Simulation summary

Task: estimate the HSE result for tetragonal Ti2WP2 (space group #127).
Answer: volume 13.9 Å³ per atom

Q: What does HSE give for Li replacing Pd in orthorhombic YPt5Pd2 (space group #55) (1-in-8 replacement)?
A: The density of states within about 0.4 eV of the Fermi level is 0.597 states/eV per atom.

Task: estimate the optB88-vdW result for a (100)-oriented monoclinic Hf2RuAu6 surface (space group #12) (12.0 Å thick).
Answer: calculated band gap 0.00 eV

Q: What does PET-OMat-S+D3(BJ) (machine-learned potential) give for Na replacing Sn in orthorhombic calcium orthostannate (space group #55) (1-in-4 replacement)?
A: The substitution energy is 6.51 eV.